First-principles data

ordered In0.875Al0.125As [C2] by r2SCAN+rVV10 => volume 27.4 Å³ per atom
Bi7CuIn4Ta3ReO28 [P1] by HSE06 => volume 14.3 Å³ per atom
Sc3ZrP4 [Cmmm] by r2SCAN => volume 18.6 Å³ per atom
Cs16Ag8In7BrCl48 [I4/mmm] by HSEsol => volume 28.4 Å³ per atom